- Si dangling bond (three O back bonds) near the interface of SiO$_2$ with the polar faces of 4H-SiC, 4.6 Å into the amorphous SiO2 from interface 1, the Si face, (0001), of 4H-SiC against SiO2, total charge +1, reaction: Si-H → bare Si + H on a nearby anion: DFT (r2SCAN) (remark: one path at one site in one model; the products have a lower arrangement; only H's modes are counted; the same calculation in HSE06 missed its lab check) ZPE correction to the forward barrier (H) -0.111 eV, ZPE(TS) − ZPE(initial state), D isotope -0.078 eV, ΔE$_{ZPE}$,rev (H) -0.162 eV, ΔZPE‡_rev (D) -0.115 eV, ΔZPE of reaction for H 0.051 eV, ΔE$_{ZPE}$ (reaction, D) 0.036 eV
- regular Ge-Ge bond near the GeO$_2$/Ge(001) interface, 1.1 Å into the Ge from interface 1, total charge 0, reaction: Ge-Ge + HCl → Ge-Cl + H-Ge: DFT (r2SCAN) (remark: one path at one site in one model; may include a change elsewhere in the stack; an end point may not be fully relaxed; the path dips below its end; only H's modes are counted; not checked against measurements) ZPE correction to the forward barrier (H) -0.097 eV, ZPE(TS) − ZPE(initial state), D isotope -0.068 eV, ΔE$_{ZPE}$,rev (H) -0.081 eV, ΔZPE‡_rev (D) -0.057 eV, ΔZPE of reaction for H -0.016 eV, ΔE$_{ZPE}$ (reaction, D) -0.011 eV
- O vacancy near the amorphous HfO$_2$/amorphous SiO$_2$ interface, 2.0 Å into the amorphous HfO2 from interface 2, total charge +1, reaction: H in the O vacancy → the vacancy + H on a nearby anion: DFT (r2SCAN) (remark: one path at one site in one model; only H's modes are counted; not checked against measurements) ZPE correction to the forward barrier (H) -0.023 eV, ZPE(TS) − ZPE(initial state), D isotope -0.016 eV, ΔE$_{ZPE}$,rev (H) -0.112 eV, ΔZPE‡_rev (D) -0.079 eV, ΔZPE of reaction for H 0.089 eV, ΔE$_{ZPE}$ (reaction, D) 0.063 eV
- the reaction Ru(acac)3* → Ru(CH3C(O)CHC(CH2)O)(acac)2* + H* on Ru(0001) precovered with 13.2 Al per nm², 1.59 nm² cell, acac: acetylacetonate: rev-vdW-DF2 (remark: the surface itself rearranges; the search may have missed a lower arrangement of the layer) zero-point vibrational energy correction to the forward reaction barrier -0.18 eV
- near-interface Ge dangling bond with two Si and one Ge back-bonds at SiO$_2$ on strain-relaxed Si$_{0.5}$Ge$_{0.5}$(001), 1.4 Å into the Si0.5Ge0.5 from interface 1, total charge +1, reaction: Ge-H + H in a bond of the channel → bare Ge + H2: DFT (r2SCAN) (remark: one path at one site in one model; only H's modes are counted; the same calculation in HSE06 missed its lab check) ZPE correction to the forward barrier (H) -0.096 eV, ZPE(TS) − ZPE(initial state), D isotope -0.068 eV, ΔE$_{ZPE}$,rev (H) -0.058 eV, ΔZPE‡_rev (D) -0.041 eV, ΔZPE of reaction for H -0.038 eV, ΔE$_{ZPE}$ (reaction, D) -0.027 eV
- O vacancy near the SiO$_2$/polar-Al$_{0.25}$Ga$_{0.75}$N interfaces, 1.1 Å into the amorphous SiO2 from interface 2, the N face, (000-1), of Al0.25Ga0.75N against SiO2, total charge 0, reaction: Si-Si + H2 → Si-H + H-Si: DFT (r2SCAN) (remark: one path at one site in one model; only H's modes are counted; not checked against measurements) ZPE correction to the forward barrier (H) 0.047 eV, ZPE(TS) − ZPE(initial state), D isotope 0.033 eV, ΔE$_{ZPE}$,rev (H) -0.116 eV, ΔZPE‡_rev (D) -0.082 eV, ΔZPE of reaction for H 0.162 eV, ΔE$_{ZPE}$ (reaction, D) 0.115 eV
- MoCl$_4$(ads) → MoCl$_3$(ads) + Cl(ads) on Mo(110) at a NH precoverage of 10.7 nm⁻², slab cell with a surface area of 1.12 nm²: rev-vdW-DF2 zero-point vibrational energy correction to the forward reaction barrier -0.01 eV
- trivalent Si center back-bonded to two Si atoms and one O atom near the Si(001)/HfSiO$_4$ interface, 0.7 Å into the Si from interface 1, the upper (001) face of Si against HfSiO4, total charge 0, reaction: Si-H + HF → Si-F + H2: DFT (r2SCAN) (remark: one path at one site in one model; only H's modes are counted, with one too many at the saddle; not checked against measurements) ZPE correction to the forward barrier (H) -0.116 eV, ZPE(TS) − ZPE(initial state), D isotope -0.082 eV, ΔE$_{ZPE}$,rev (H) -0.001 eV, ΔZPE‡_rev (D) 0.000 eV, ΔZPE of reaction for H -0.116 eV, ΔE$_{ZPE}$ (reaction, D) -0.082 eV
- a Ge dangling bond (backed by three Ge) near the interface of HfO2 on Ge(001), 0.6 Å into the Ge from interface 1, the upper (001) face of Ge against HfO2, total charge +1, reaction: Ge-H + H on an anion → bare Ge + H2: DFT (r2SCAN) (remark: one path at one site in one model; an end point may not be fully relaxed; more than one step, with one saddle converged; the path dips below its end; only H's modes are counted; not checked against measurements) ZPE correction to the forward barrier (H) -0.130 eV, ZPE(TS) − ZPE(initial state), D isotope -0.092 eV, ΔE$_{ZPE}$,rev (H) -0.014 eV, ΔZPE‡_rev (D) -0.010 eV, ΔZPE of reaction for H -0.116 eV, ΔE$_{ZPE}$ (reaction, D) -0.082 eV
- a Si dangling bond (backed by three N) near the interface of Si3N4 on the polar faces of Al0.25Ga0.75N, 1.0 Å into the amorphous Si3N4 from interface 2, the N face, (000-1), of Al0.25Ga0.75N against Si3N4, total charge 0, reaction: Si-H + NH3 → Si-NH2 + H2: DFT (r2SCAN) (remark: one path at one site in one model; only H's modes are counted; not checked against measurements) ZPE correction to the forward barrier (H) -0.179 eV, ZPE(TS) − ZPE(initial state), D isotope -0.127 eV, ΔE$_{ZPE}$,rev (H) -0.028 eV, ΔZPE‡_rev (D) -0.020 eV, ΔZPE of reaction for H -0.152 eV, ΔE$_{ZPE}$ (reaction, D) -0.107 eV
- a Si dangling bond (backed by one Ge, one O and one Si) near the interface of HfO2/SiO2 on Si0.5Ge0.5(001) strained to Si, 0.7 Å into the Si0.5Ge0.5 from interface 1, the upper (001) face of Si0.5Ge0.5 against SiO2, total charge +1, reaction: Si-H → bare Si + H in a nearby bond: DFT (r2SCAN) (remark: one path at one site in one model; only H's modes are counted; the same calculation in HSE06 missed its lab check) ZPE correction to the forward barrier (H) -0.077 eV, ZPE(TS) − ZPE(initial state), D isotope -0.055 eV, ΔE$_{ZPE}$,rev (H) -0.057 eV, ΔZPE‡_rev (D) -0.041 eV, ΔZPE of reaction for H -0.020 eV, ΔE$_{ZPE}$ (reaction, D) -0.014 eV
- O monovacancy near the interface of Al$_2$O$_3$-capped, As-terminated In$_{0.5}$Ga$_{0.5}$As(001), 2.8 Å into the amorphous Al2O3 from interface 1, the upper As-terminated (001) face of In0.5Ga0.5As against Al2O3, total charge +2, reaction: H in the O vacancy + H on a nearby anion → the vacancy + H2: DFT (r2SCAN) (remark: one path at one site in one model; a route with other bond changes is lower; only H's modes are counted; not checked against measurements) ZPE correction to the forward barrier (H) -0.145 eV, ZPE(TS) − ZPE(initial state), D isotope -0.103 eV, ΔE$_{ZPE}$,rev (H) -0.028 eV, ΔZPE‡_rev (D) -0.020 eV, ΔZPE of reaction for H -0.118 eV, ΔE$_{ZPE}$ (reaction, D) -0.083 eV
- Ge DB backed by three Ge atoms near the Ge(001)/Al$_2$O$_3$ interface, 0.7 Å into the Ge from interface 1, the upper (001) face of Ge against Al2O3, total charge 0, reaction: among the atoms of Ge• + HCl, a step that breaks Ge-Ge, O-H and O-Al and forms Ge-H and Ge-Cl: DFT (r2SCAN) (remark: one path at one site in one model; a more direct path may be much lower; only H's modes are counted; not checked against measurements) ZPE correction to the forward barrier (H) -0.198 eV, ZPE(TS) − ZPE(initial state), D isotope -0.140 eV, ΔE$_{ZPE}$,rev (H) -0.098 eV, ΔZPE‡_rev (D) -0.069 eV, ΔZPE of reaction for H -0.100 eV, ΔE$_{ZPE}$ (reaction, D) -0.070 eV
- V_O near the SiO$_2$/Si(001) interface, model 3, 5.7 Å into the amorphous SiO2 from interface 1, total charge 0, reaction: Si-Si + H2O → Si-OH + H-Si: DFT (r2SCAN) (remark: one path at one site in one model; only H's modes are counted, with one too many at the saddle; not checked against measurements) ZPE correction to the forward barrier (H) -0.062 eV, ZPE(TS) − ZPE(initial state), D isotope -0.044 eV, ΔE$_{ZPE}$,rev (H) -0.002 eV, ΔZPE‡_rev (D) -0.001 eV, ΔZPE of reaction for H -0.060 eV, ΔE$_{ZPE}$ (reaction, D) -0.042 eV
- an O dangling bond (backed by two Hf) near the interface of amorphous HfO2 on monolayer MoS2, 1.4 Å into the amorphous HfO2 from interface 2, total charge 0, reaction: O-H + H′2 → O-H′ + HH′: r²SCAN+rVV10 (remark: one path at one site in one model; only H's modes are counted; not checked against measurements) ZPE correction to the forward barrier (H) -0.065 eV, ZPE(TS) − ZPE(initial state), D isotope -0.046 eV, ΔE$_{ZPE}$,rev (H) -0.056 eV, ΔZPE‡_rev (D) -0.039 eV, ΔZPE of reaction for H -0.010 eV, ΔE$_{ZPE}$ (reaction, D) -0.007 eV
- Si$_3$N$_4$/Si(001) interface with a nearby nitrogen vacancy, 0.5 Å into the Si from interface 2, total charge +1, reaction: among the atoms of the N vacancy + H2, a step that breaks Si-Si and H-H and forms Si-H, Si-H and Si-H: DFT (r2SCAN) (remark: one path at one site in one model; a more direct path may be much lower; only H's modes are counted, with one too many at the saddle; not checked against measurements) ZPE correction to the forward barrier (H) -0.067 eV, ZPE(TS) − ZPE(initial state), D isotope -0.048 eV, ΔE$_{ZPE}$,rev (H) -0.025 eV, ΔZPE‡_rev (D) -0.018 eV, ΔZPE of reaction for H -0.042 eV, ΔE$_{ZPE}$ (reaction, D) -0.030 eV
- Si dangling bond with two N and one O back bonds near the Si(001)/Si$_4$O$_5$N$_2$ interface, 4.1 Å into the amorphous Si4O5N2 from interface 1, total charge 0, reaction: Si-H + HCl → Si-Cl + H2: DFT (r2SCAN) (remark: one path at one site in one model; only H's modes are counted; not checked against measurements) ZPE correction to the forward barrier (H) -0.055 eV, ZPE(TS) − ZPE(initial state), D isotope -0.039 eV, ΔE$_{ZPE}$,rev (H) 0.046 eV, ΔZPE‡_rev (D) 0.032 eV, ΔZPE of reaction for H -0.100 eV, ΔE$_{ZPE}$ (reaction, D) -0.071 eV